Simulation summary

* In<sub>4</sub>SnSb (P4mm, tetragonal): OFR2 DOS within ~0.2 eV of E<sub>F</sub> 0.469 states/eV per atom